Computed values

We ran SevenNet-l3i5 (machine-learned potential) on the (10-11) surface of TmH3 in P63/mmc (8.3 Å film) and found that its surface energy is 1.2 J/m². We ran HSE06 on Al2Ga2InN5 in Imm2 and found that its lattice constant a is 3.201 Å, its lattice constant b is 16.07 Å and its lattice constant c is 4.535 Å.